Relaxed structures from a DFT study of a C vacancy near the interface of nitrided SiO2 on the polar faces of 4H-SiC

They can include metastable forms and reference structures, such as a clean host or a free molecule. Learned potentials proposed many of the starting structures, and made any amorphous part.

A periodic cell (C82H3N13O62Si122), relaxed in r2SCAN:
282
Lattice="11.0972 0 0 -0.4268 11.089 0 -0.4669 -0.38 26.8402" pbc="T T T"
C 7.979 0.696 0.546
C 2.018 2.058 0.717
C 3.277 7.286 0.708
C 0.199 7.943 0.693
C 10.119 2.938 0.801
C 6.332 6.509 0.764
N 4.991 1.371 0.932
C 1.202 5.054 0.873
N 8.361 8.78 0.897
N 5.392 9.56 0.878
N 10.531 10.966 0.905
N 7.08 3.601 0.98
N 4.179 4.278 0.983
N 9.235 5.819 1.016
N 2.435 10.244 0.952
Si 9.717 1.131 1.315
Si 5.016 7.847 1.293
Si 1.981 8.546 1.344
Si 10.033 9.283 1.303
Si 7.091 10.002 1.263
Si 1.564 0.321 1.366
Si 6.669 1.895 1.355
Si 3.745 2.583 1.374
Si 0.752 3.328 1.434
Si 8.762 4.13 1.439
Si 5.828 4.771 1.444
Si 2.932 5.51 1.436
Si 8.035 7.07 1.417
Si 4.125 10.751 1.372
Si -0.173 6.245 1.473
C 9.667 1.127 3.221
C 4.977 7.765 3.211
C 1.976 8.49 3.242
C 10.109 9.232 3.219
C 7.111 10.022 3.196
C 1.562 0.372 3.258
C 6.693 1.848 3.25
C 3.696 2.583 3.271
C 0.73 3.326 3.302
C 8.813 4.08 3.307
C 5.838 4.821 3.312
C 2.866 5.557 3.305
C -0.136 6.28 3.326
C 7.962 7.05 3.291
C 4.124 10.725 3.261
Si 6.258 0.132 3.89
Si 3.27 0.861 3.904
Si 0.282 1.596 3.894
Si 8.388 2.344 3.898
Si 5.41 3.081 3.909
Si 2.437 3.821 3.925
Si 10.529 4.553 3.929
Si 7.538 5.32 3.932
Si 4.566 6.056 3.918
Si 1.574 6.778 3.918
Si 9.672 7.531 3.914
Si 6.681 8.29 3.873
Si 3.693 8.998 3.876
Si 0.704 9.732 3.882
Si 8.818 10.479 3.854
C 6.251 0.128 5.794
C 3.269 0.863 5.801
C 0.278 1.595 5.788
C 8.388 2.34 5.792
C 5.411 3.084 5.801
C 2.428 3.825 5.811
C 10.526 4.557 5.809
C 7.535 5.314 5.812
C 4.559 6.055 5.808
C 1.566 6.78 5.809
C 9.665 7.527 5.801
C 6.67 8.273 5.784
C 3.689 8.994 5.788
C 0.704 9.726 5.782
C 8.81 10.47 5.763
Si 1.56 0.359 6.409
Si 9.664 1.099 6.402
Si 6.683 1.849 6.43
Si 3.708 2.589 6.425
Si 0.714 3.324 6.415
Si 8.809 4.072 6.414
Si 5.83 4.815 6.436
Si 2.855 5.555 6.43
Si -0.152 6.292 6.415
Si 7.953 7.04 6.428
Si 4.97 7.775 6.436
Si 1.984 8.503 6.43
Si 10.091 9.248 6.416
Si 7.101 9.989 6.42
Si 4.118 10.719 6.431
C 1.561 0.351 8.294
C 9.66 1.093 8.282
C 6.677 1.849 8.322
C 3.711 2.591 8.306
C 0.711 3.324 8.296
C 8.799 4.075 8.287
C 5.823 4.812 8.326
C 2.854 5.555 8.315
C -0.162 6.294 8.291
C 7.949 7.034 8.321
C 4.961 7.769 8.336
C 1.975 8.5 8.333
C 10.086 9.25 8.31
C 7.092 9.984 8.318
C 4.111 10.713 8.335
Si -0.146 -0.115 8.938
Si 2.012 2.069 8.897
Si 10.066 2.826 8.873
Si 1.136 5.081 8.895
Si 9.235 5.793 8.935
Si 0.255 8.009 8.945
Si 8.376 8.762 8.949
Si 7.955 0.616 8.953
Si 4.971 1.35 8.97
Si 7.102 3.579 8.953
Si 4.122 4.314 8.964
Si 6.24 6.539 8.972
Si 3.257 7.275 8.981
Si 5.388 9.483 8.986
Si 2.403 10.219 8.974
C 10.06 2.824 10.722
C -0.138 -0.105 10.84
C 2.023 2.057 10.757
C 7.106 3.581 10.848
C 1.136 5.091 10.756
C 9.236 5.789 10.832
C 8.374 8.769 10.839
C 7.955 0.618 10.852
C 4.96 1.34 10.87
C 4.123 4.316 10.873
C 6.233 6.544 10.869
C 3.23 7.273 10.916
C 0.233 8.003 10.857
C 5.374 9.47 10.894
C 2.385 10.201 10.907
Si 0.705 3.318 11.158
Si 9.677 1.132 11.443
Si 8.835 4.052 11.441
Si 1.562 0.39 11.502
Si 6.668 1.853 11.481
Si 3.682 2.584 11.489
Si 5.842 4.816 11.505
Si 2.819 5.523 11.493
Si -0.16 6.254 11.477
Si 7.956 7.04 11.455
Si 1.922 8.483 11.456
Si 10.069 9.276 11.464
Si 7.084 9.985 11.495
Si 4.101 10.696 11.547
Si 4.941 7.749 11.581
C 0.718 3.308 12.884
O 1.651 8.423 13.232
C 9.704 1.163 13.338
C 6.667 1.864 13.35
C 7.99 7.052 13.308
C 3.665 2.611 13.403
C 8.884 4.044 13.354
C 5.892 4.819 13.419
C 2.808 5.514 13.416
C -0.152 6.234 13.431
C 10.076 9.312 13.368
C 7.091 9.989 13.382
C 4.097 10.71 13.422
C 1.587 0.389 13.479
C 4.951 7.684 13.481
Si 0.332 1.816 13.904
Si 8.386 2.359 13.931
Si 2.188 3.722 13.907
Si -0.403 4.354 13.904
Si 7.658 5.333 13.936
Si 9.652 7.58 13.948
Si 6.225 0.114 14.034
Si 3.33 0.875 14.04
Si 5.414 3.121 14.016
Si 0.652 9.756 14.012
Si 8.768 10.554 13.96
Si 4.547 5.964 14.069
Si 1.519 6.644 14.072
Si 6.668 8.251 14.055
Si 4.212 9.111 14.573
C 0.71 3.279 15.206
O 8.002 5.455 15.545
H 6.835 8.121 15.515
O 8.425 2.237 15.572
O 8.554 10.769 15.596
O 3.639 0.967 15.677
O 4.521 5.7 15.717
N 9.558 7.79 15.662
N 0.809 9.402 15.693
N 6.328 0.489 15.762
N 5.351 3.132 15.778
N 1.678 6.805 15.79
Si 2.323 8.476 16.01
Si 7.953 0.811 16.221
Si 5.058 1.5 16.337
H 0.686 3.257 16.295
Si 9.039 6.333 16.424
O 10.422 5.468 16.675
Si -0.522 8.785 16.653
Si 5.014 4.529 16.752
Si 0.678 6.28 17.14
O 2.762 8.539 17.567
O 6.156 5.209 17.698
O 0.125 7.71 17.685
O 8.023 0.943 17.798
O 8.295 6.777 17.757
O 9.921 9.754 17.77
O 3.936 3.987 17.879
O 4.91 1.561 17.953
Si 6.93 6.372 18.508
O 1.22 5.66 18.559
O 6.032 7.713 18.653
Si 4.013 2.64 18.793
O 0.26 0.736 18.905
O 2.527 2.047 19.006
Si 2.533 8.906 19.13
O 2.055 10.452 19.162
Si 10.069 10.475 19.206
Si 7.693 0.395 19.27
O 6.063 10.394 19.262
Si 1.751 0.76 19.55
Si 5.576 8.891 19.669
O 3.979 8.852 19.836
O 8.599 10.737 19.755
O 7.485 5.828 19.921
O 1.532 7.873 19.899
Si 0.748 6.428 19.959
O 10.202 6.243 20.081
O 7.509 1.722 20.168
O 4.663 2.851 20.248
O -0.311 9.787 20.532
Si 8.864 5.543 20.726
O 8.987 3.914 20.853
O 6.216 8.511 21.098
O 1.543 0.785 21.171
Si 7.992 2.726 21.352
O 1.254 5.779 21.362
Si 5.185 2.63 21.757
Si 0.264 10.634 21.817
O 6.612 3.388 21.911
O 5.478 1.077 22.144
O 8.613 6.149 22.197
O 7.602 10.472 22.155
O 8.73 1.867 22.517
Si 6.616 9.237 22.468
O 10.558 0.031 22.727
O 4.057 3.118 22.791
O 1.274 9.862 22.825
Si 9.012 0.342 22.997
Si 1.336 5.827 22.973
O 5.32 9.81 23.239
O 7.362 8.178 23.388
Si 5.294 0.24 23.519
O 1.888 4.4 23.466
Si 7.755 6.628 23.46
O 2.376 6.961 23.461
O 6.418 5.731 23.662
O -0.06 6.122 23.729
O 3.729 0.238 23.843
Si 3.21 3.685 24.031
Si 2.057 10.363 24.162
O 8.659 0.026 24.566
O 4.616 7.339 24.724
O 6.154 0.857 24.769
O 4.21 4.711 24.786
Si 5.322 5.881 24.833
O 8.663 6.564 24.777
Si 3.018 7.548 24.813
O 2.612 9.087 24.962
O 1.523 0.152 25.114
O 2.633 2.575 25.063
Si 10.143 6.057 25.079
O -0.058 2.167 25.209
O 8.263 2.372 25.352
Si 7.613 0.86 25.506
O 9.973 4.478 25.456
Si 1.424 1.67 25.676
Si 9.728 2.918 25.821
O 2.53 6.714 26.127
O -0.284 7.143 26.121
O 6.15 5.862 26.216
H 0.78 4.68 26.623

A periodic cell (C82H3N13O62Si122), relaxed in r2SCAN:
282
Lattice="11.0972 0 0 -0.4268 11.089 0 -0.4669 -0.38 26.8402" pbc="T T T"
C 7.993 0.716 0.541
C 2.028 2.082 0.72
C 3.286 7.309 0.718
C 0.206 7.972 0.709
C 10.129 2.962 0.804
C 6.343 6.533 0.773
N 5.005 1.397 0.932
C 1.214 5.082 0.875
N 8.376 8.805 0.9
N 5.406 9.585 0.879
N 10.544 10.991 0.908
N 7.096 3.629 0.981
N 4.193 4.306 0.986
N 9.251 5.846 1.022
N 2.449 10.27 0.956
Si 9.729 1.155 1.313
Si 5.029 7.872 1.295
Si 10.046 9.31 1.313
Si 7.106 10.026 1.262
Si 1.577 0.346 1.368
Si 6.684 1.921 1.351
Si 3.758 2.609 1.371
Si 0.763 3.354 1.433
Si 8.777 4.157 1.441
Si 5.843 4.796 1.45
Si 2.944 5.535 1.442
Si 8.05 7.097 1.42
Si 1.993 8.572 1.35
Si 4.139 10.777 1.371
Si -0.158 6.272 1.482
C 9.682 1.153 3.22
C 6.711 1.875 3.246
C 4.994 7.791 3.212
C 1.992 8.517 3.246
C 10.124 9.259 3.225
C 7.129 10.047 3.195
C 1.577 0.399 3.259
C 3.712 2.611 3.269
C 0.745 3.355 3.301
C 8.831 4.108 3.309
C 5.855 4.847 3.316
C 2.881 5.583 3.309
C -0.12 6.308 3.333
C 7.98 7.077 3.294
C 4.143 10.752 3.259
Si 6.278 0.16 3.884
Si 3.287 0.889 3.898
Si 0.298 1.626 3.891
Si 8.406 2.372 3.896
Si 5.427 3.107 3.907
Si 2.453 3.848 3.924
Si 10.546 4.581 3.934
Si 7.556 5.347 3.934
Si 4.583 6.081 3.919
Si 1.591 6.806 3.922
Si 9.689 7.558 3.92
Si 6.698 8.317 3.873
Si 3.711 9.025 3.875
Si 0.721 9.759 3.885
Si 8.836 10.507 3.856
C 6.278 0.157 5.785
C 3.29 0.892 5.793
C 0.297 1.628 5.782
C 8.411 2.371 5.791
C 5.432 3.111 5.798
C 2.446 3.854 5.81
C 10.547 4.589 5.814
C 7.556 5.342 5.815
C 4.579 6.081 5.808
C 1.587 6.81 5.813
C 9.686 7.555 5.808
C 6.692 8.299 5.785
C 3.711 9.022 5.784
C 0.725 9.755 5.783
C 8.834 10.498 5.765
Si 1.578 0.393 6.397
Si 9.687 1.129 6.4
Si 6.707 1.878 6.423
Si 3.727 2.618 6.418
Si 0.733 3.355 6.417
Si 8.832 4.103 6.418
Si 5.851 4.841 6.433
Si 2.875 5.583 6.431
Si -0.129 6.323 6.424
Si 7.976 7.066 6.432
Si 4.991 7.801 6.432
Si 2.007 8.533 6.429
Si 10.116 9.276 6.42
Si 7.126 10.016 6.415
Si 4.145 10.749 6.412
C 1.579 0.391 8.274
C 9.687 1.122 8.28
C 6.707 1.88 8.313
C 3.732 2.622 8.297
C 0.733 3.357 8.298
C 8.827 4.109 8.292
C 5.846 4.839 8.324
C 2.876 5.585 8.316
C -0.133 6.329 8.306
C 7.976 7.059 8.327
C 4.985 7.794 8.331
C 2.005 8.537 8.333
C 10.116 9.277 8.318
C 7.122 10.01 8.311
C 4.147 10.748 8.305
Si -0.119 -0.086 8.937
Si 7.983 0.644 8.942
Si 4.999 1.384 8.946
Si 2.032 2.101 8.891
Si 10.089 2.855 8.876
Si 7.131 3.61 8.948
Si 1.161 5.112 8.908
Si 8.405 8.787 8.949
Si 2.436 10.276 8.931
Si 4.143 4.343 8.962
Si 9.267 5.824 8.952
Si 6.265 6.564 8.967
Si 3.28 7.302 8.98
Si 0.292 8.043 8.962
Si 5.415 9.512 8.961
C 10.08 2.848 10.725
C -0.113 -0.083 10.844
C 7.982 0.64 10.84
C 4.994 1.377 10.84
C 2.041 2.089 10.752
C 7.138 3.611 10.842
C 1.163 5.116 10.768
C 8.405 8.787 10.841
C 2.431 10.288 10.823
C 4.143 4.342 10.867
C 9.28 5.822 10.858
C 6.259 6.562 10.867
C 3.25 7.303 10.923
C 0.29 8.045 10.891
C 5.403 9.493 10.866
Si 0.725 3.345 11.164
Si 9.701 1.153 11.444
Si 1.987 8.596 11.415
Si 1.584 0.424 11.498
Si 6.697 1.882 11.453
Si 3.705 2.604 11.473
Si 8.865 4.079 11.455
Si 5.859 4.829 11.495
Si 2.834 5.536 11.527
Si -0.1 6.287 11.526
Si 7.983 7.057 11.459
Si 4.966 7.771 11.544
Si 10.101 9.294 11.475
Si 7.11 10.005 11.469
Si 4.139 10.737 11.492
C 0.723 3.312 12.886
O 1.959 8.928 13.115
C 9.713 1.161 13.339
C 6.677 1.873 13.32
C 7.991 7.054 13.322
C 3.692 2.572 13.38
C 8.899 4.051 13.374
C 5.901 4.818 13.401
C 2.849 5.399 13.433
C 10.11 9.295 13.377
C 7.098 9.995 13.356
C 4.116 10.683 13.386
C 1.577 0.427 13.51
C -0.087 6.248 13.47
C 4.908 7.707 13.47
Si 0.336 1.832 13.914
Si 8.399 2.355 13.931
Si 2.216 3.675 13.893
Si -0.37 4.374 13.917
Si 7.646 5.323 13.94
Si 6.239 0.147 13.964
Si 3.337 0.866 14.031
Si 5.418 3.115 14.002
Si 9.694 7.553 13.978
Si 6.677 8.255 14.003
Si 0.687 9.773 14.025
Si 8.794 10.543 13.954
Si 4.544 5.932 14.07
Si 3.639 8.945 14.173
Si 1.63 6.497 14.311
C 0.731 3.269 15.208
H 6.706 8.26 15.484
O 8.388 2.193 15.567
O 7.875 5.447 15.559
O 8.554 10.732 15.585
N 6.304 0.404 15.708
O 3.636 0.956 15.658
O 4.563 5.683 15.718
N 9.519 7.706 15.685
N 0.807 9.19 15.658
N 5.368 3.1 15.763
Si 2.223 8.082 15.932
N 1.613 6.359 16.048
Si 7.932 0.755 16.196
Si 5.06 1.46 16.31
H 0.722 3.235 16.297
Si 8.928 6.285 16.464
Si -0.507 8.643 16.671
Si 5.001 4.488 16.756
O 10.207 5.32 16.812
Si 0.519 6.028 17.295
O 2.758 8.349 17.469
O 0.044 7.541 17.727
O 9.978 9.681 17.748
O 7.968 0.886 17.771
O 3.893 3.913 17.837
O 6.101 5.153 17.762
O 8.162 6.809 17.758
O 4.926 1.517 17.924
Si 6.838 6.358 18.549
Si 3.971 2.564 18.747
O 1.036 5.453 18.732
O 5.905 7.672 18.682
O 0.166 0.699 18.937
O 2.498 1.923 18.893
Si 2.458 8.797 19
O 1.894 10.322 18.951
Si 7.648 0.326 19.241
O 5.984 10.368 19.232
Si 10.03 10.393 19.194
Si 1.707 0.651 19.453
Si 5.467 8.884 19.664
O 8.528 10.596 19.681
O 3.869 8.88 19.781
O 1.496 7.785 19.855
O 7.416 5.86 19.97
Si 0.659 6.383 20.034
O 7.499 1.652 20.145
O 4.567 2.772 20.226
O 10.111 6.285 20.163
O -0.361 9.727 20.541
O 8.924 3.889 20.79
Si 8.795 5.522 20.754
O 1.615 0.657 21.088
O 6.091 8.539 21.108
Si 7.941 2.699 21.305
O 1.183 5.773 21.437
Si 5.122 2.61 21.732
O 6.552 3.372 21.829
Si 0.255 10.599 21.79
O 7.602 10.449 22.129
O 5.441 1.074 22.161
O 8.58 6.031 22.263
O 8.666 1.869 22.499
Si 6.59 9.236 22.458
O 10.551 0.091 22.659
O 4.016 3.144 22.77
O 1.223 9.847 22.856
Si 8.996 0.348 22.961
Si 1.3 5.835 23.034
O 7.352 8.149 23.33
O 5.341 9.824 23.293
Si 5.279 0.247 23.544
O 1.846 4.407 23.534
Si 7.727 6.602 23.484
O 2.366 6.96 23.485
O 6.386 5.715 23.685
O -0.09 6.165 23.775
O 3.71 0.223 23.855
Si 3.192 3.69 24.038
Si 2.028 10.361 24.175
O 8.649 0.036 24.535
O 4.605 7.346 24.748
O 6.144 0.885 24.781
O 4.189 4.71 24.801
O 8.624 6.591 24.814
Si 3.007 7.556 24.83
Si 5.297 5.88 24.854
O 2.59 9.091 24.982
O 1.502 0.157 25.128
O 2.648 2.558 25.062
Si 10.107 6.087 25.114
O -0.049 2.198 25.212
O 8.274 2.38 25.348
Si 7.618 0.873 25.492
O 9.954 4.501 25.471
Si 1.425 1.68 25.681
Si 9.731 2.938 25.824
O 2.522 6.723 26.144
O -0.301 7.173 26.142
O 6.141 5.864 26.227
H 0.791 4.713 26.625

A periodic cell (C82H3N13O62Si122, charge -2), relaxed in r2SCAN:
282
Lattice="11.0972 0 0 -0.4268 11.089 0 -0.4669 -0.38 26.8402" pbc="T T T"
C 7.998 0.714 0.541
C 2.037 2.075 0.716
C 3.297 7.304 0.709
C 0.216 7.964 0.703
C 10.139 2.954 0.801
C 6.351 6.529 0.766
N 5.017 1.391 0.923
C 1.225 5.073 0.866
N 8.388 8.798 0.891
N 5.418 9.579 0.87
N 2.461 10.263 0.945
N 10.555 10.984 0.901
N 7.108 3.622 0.974
N 4.206 4.299 0.973
N 9.263 5.837 1.008
Si 9.74 1.147 1.319
Si 5.039 7.867 1.297
Si 10.057 9.303 1.316
Si 7.117 10.019 1.266
Si 1.588 0.338 1.373
Si 6.694 1.916 1.36
Si 3.771 2.603 1.373
Si 0.774 3.348 1.436
Si 8.789 4.149 1.446
Si 5.855 4.789 1.449
Si 2.955 5.528 1.437
Si 8.062 7.088 1.417
Si 2.005 8.566 1.35
Si 4.152 10.771 1.373
Si -0.146 6.263 1.482
C 9.697 1.146 3.218
C 6.725 1.868 3.244
C 5.008 7.785 3.203
C 2.005 8.511 3.237
C 10.14 9.252 3.219
C 7.146 10.042 3.188
C 1.591 0.393 3.254
C 3.725 2.603 3.259
C 0.757 3.347 3.296
C 8.846 4.1 3.306
C 5.87 4.839 3.306
C 2.895 5.576 3.297
C -0.105 6.299 3.324
C 7.998 7.067 3.283
C 4.156 10.747 3.252
Si 6.291 0.151 3.89
Si 3.3 0.882 3.905
Si 0.313 1.619 3.9
Si 8.421 2.365 3.905
Si 5.439 3.1 3.91
Si 2.466 3.84 3.924
Si 10.562 4.575 3.943
Si 7.572 5.339 3.937
Si 4.597 6.073 3.916
Si 1.605 6.799 3.924
Si 9.708 7.55 3.925
Si 6.719 8.309 3.869
Si 3.724 9.02 3.877
Si 0.735 9.754 3.891
Si 8.854 10.499 3.865
C 6.293 0.146 5.78
C 3.304 0.885 5.79
C 0.314 1.621 5.783
C 8.427 2.361 5.79
C 5.443 3.102 5.789
C 2.46 3.843 5.795
C 10.566 4.584 5.815
C 7.575 5.332 5.808
C 4.596 6.072 5.79
C 1.605 6.803 5.802
C 9.712 7.546 5.802
C 6.722 8.292 5.761
C 3.728 9.016 5.772
C 0.743 9.752 5.777
C 8.86 10.488 5.765
Si 1.596 0.385 6.421
Si 9.708 1.121 6.416
Si 6.718 1.869 6.428
Si 3.737 2.612 6.429
Si 0.752 3.348 6.432
Si 8.852 4.094 6.43
Si 5.865 4.832 6.432
Si 2.89 5.57 6.428
Si -0.103 6.319 6.446
Si 8.003 7.058 6.432
Si 5.021 7.796 6.414
Si 2.022 8.528 6.437
Si 10.144 9.263 6.443
Si 7.15 10.006 6.415
Si 4.156 10.741 6.427
C 1.598 0.381 8.29
C 9.707 1.114 8.286
C 6.713 1.872 8.302
C 3.737 2.618 8.297
C 0.753 3.349 8.301
C 8.85 4.096 8.294
C 5.863 4.828 8.304
C 2.893 5.571 8.286
C -0.099 6.322 8.318
C 8.014 7.049 8.309
C 5.034 7.792 8.276
C 2.027 8.53 8.311
C 10.155 9.255 8.334
C 7.152 10 8.292
C 4.154 10.743 8.308
Si 7.992 0.636 8.935
Si 2.041 2.096 8.926
Si 10.12 2.848 8.901
Si 7.144 3.6 8.944
Si 1.189 5.1 8.935
Si 6.302 6.553 8.939
Si 3.326 7.304 8.928
Si 5.439 9.509 8.943
Si -0.098 -0.105 8.961
Si 4.997 1.387 8.959
Si 4.155 4.343 8.97
Si 9.303 5.814 8.965
Si 0.353 8.025 9.037
Si 8.438 8.775 8.957
Si 2.443 10.244 8.979
C 10.112 2.838 10.748
C 3.351 7.302 10.746
C 7.976 0.639 10.812
C 4.975 1.407 10.843
C 2.034 2.087 10.785
C 7.146 3.598 10.823
C 1.204 5.103 10.795
C 6.325 6.541 10.812
C 8.439 8.775 10.838
C 5.432 9.511 10.824
C -0.103 -0.109 10.852
C 4.154 4.35 10.865
C 9.318 5.799 10.859
C 2.435 10.273 10.857
C 0.382 8.012 10.975
Si 0.759 3.351 11.266
Si 9.694 1.124 11.425
Si 6.681 1.879 11.443
Si 8.869 4.059 11.445
Si 8.025 7.037 11.45
Si 1.594 0.393 11.529
Si 3.667 2.648 11.528
Si 5.872 4.83 11.474
Si 2.894 5.654 11.483
Si 5.028 7.758 11.452
Si 10.155 9.252 11.513
Si 7.128 10.002 11.453
Si 4.136 10.753 11.461
Si -0.057 6.258 11.575
Si 2.202 8.555 11.697
C 0.668 3.256 12.996
C 2.965 5.988 13.249
C 9.632 1.1 13.289
C 6.616 1.869 13.309
C 8.825 3.998 13.345
C 8.048 7.025 13.312
C 5.13 7.741 13.347
C 7.092 10.015 13.335
C 4.097 10.722 13.338
C 5.894 4.827 13.38
C 10.063 9.269 13.403
C 1.534 0.407 13.502
C 3.596 2.642 13.458
C -0.106 6.127 13.535
Si 3.642 8.868 13.541
Si 6.2 0.133 13.938
Si 0.211 1.7 13.9
Si 8.337 2.311 13.898
Si 7.634 5.307 13.916
Si 8.77 10.507 13.937
Si 3.28 0.868 14.018
Si 5.356 3.142 13.991
Si 10.594 4.246 13.965
Si 4.598 6.064 13.983
Si 9.735 7.511 13.98
Si 6.759 8.27 13.954
Si 0.726 9.666 13.963
Si 1.932 3.566 14.323
Si 1.605 5.856 14.367
O 3.246 8.629 15.124
C 0.338 2.894 15.32
H 6.762 8.269 15.439
O 8.34 2.166 15.543
O 7.909 5.402 15.548
O 4.564 5.702 15.649
O 8.531 10.711 15.583
N 6.27 0.386 15.698
O 3.611 0.931 15.658
N 9.498 7.695 15.696
N 5.355 3.102 15.761
N 0.709 9.289 15.764
N 1.61 6.561 15.981
Si 2.064 8.25 16.131
Si 7.898 0.729 16.167
Si 5.033 1.457 16.281
H 0.174 2.783 16.389
Si 8.945 6.26 16.441
Si 4.973 4.514 16.69
Si -0.612 8.692 16.691
O 10.273 5.351 16.809
Si 0.547 6.137 17.255
O 2.663 8.416 17.637
O 6.062 5.171 17.735
O 7.929 0.866 17.755
O 3.871 3.947 17.807
O 8.186 6.746 17.762
O 0.029 7.611 17.754
O 9.795 9.641 17.826
O 4.891 1.527 17.91
Si 6.832 6.344 18.518
Si 3.959 2.601 18.712
O 1.089 5.551 18.692
O 5.934 7.686 18.682
O 0.202 0.671 18.857
O 2.478 1.983 18.921
Si 7.615 0.373 19.24
Si 2.451 8.838 19.167
O 1.985 10.39 19.183
Si 9.987 10.435 19.203
O 5.993 10.362 19.292
Si 1.694 0.717 19.492
Si 5.492 8.863 19.696
O 8.536 10.771 19.77
O 3.897 8.823 19.89
O 7.389 5.839 19.955
Si 0.649 6.399 20.026
O 1.451 7.832 19.982
O 7.416 1.716 20.122
O 10.102 6.268 20.149
O 4.564 2.807 20.202
O -0.393 9.785 20.556
Si 8.771 5.535 20.741
O 8.903 3.902 20.825
O 1.484 0.799 21.12
O 6.144 8.492 21.127
Si 7.899 2.715 21.305
O 1.161 5.73 21.418
Si 5.097 2.627 21.708
Si 0.214 10.663 21.798
O 6.522 3.394 21.854
O 5.421 1.091 22.146
O 8.556 6.094 22.237
O 7.587 10.432 22.153
O 8.624 1.857 22.483
Si 6.579 9.222 22.479
O 10.524 0.092 22.718
O 3.978 3.145 22.745
O 1.234 9.905 22.814
Si 8.966 0.349 22.975
Si 1.278 5.823 23.014
O 5.307 9.832 23.265
O 7.316 8.158 23.402
Si 5.274 0.263 23.529
O 1.822 4.404 23.541
Si 7.715 6.609 23.489
O 2.341 6.952 23.463
O 6.384 5.705 23.676
O -0.109 6.16 23.756
O 3.709 0.246 23.858
Si 3.174 3.685 24.027
Si 2.027 10.377 24.154
O 8.629 0.034 24.548
O 4.591 7.337 24.698
O 6.144 0.891 24.767
O 4.183 4.702 24.779
Si 5.287 5.876 24.84
O 8.62 6.567 24.811
Si 2.995 7.552 24.804
O 2.583 9.089 24.934
O 1.499 0.154 25.12
O 2.641 2.553 25.053
Si 10.107 6.075 25.112
O -0.05 2.186 25.208
O 8.275 2.381 25.345
Si 7.608 0.877 25.507
O 9.966 4.488 25.458
Si 1.424 1.673 25.686
Si 9.735 2.929 25.829
O 2.53 6.73 26.128
O -0.297 7.167 26.129
O 6.125 5.874 26.212
H 0.8 4.702 26.615
